Simulation summary

formula	space group	functional	result
Zr3ScS4	Pm-3m	SevenNet-l3i5 (machine-learned potential)	highest zone-centre vibration of the computed cell 316.5 cm⁻¹
MgAg5	C2/m	DFT-r2SCAN	volume 17.4 Å³ per atom
Zn2Gd	Fd-3m	SCAN	density of states within about 0.2 eV of the Fermi level 0.490 states/eV per atom; largest spin moment on one atom 7.003 μB
Pd2Si3Ge	Pn-3m	DFT-HSE06	density of states within about 0.4 eV of the Fermi level 0.228 states/eV per atom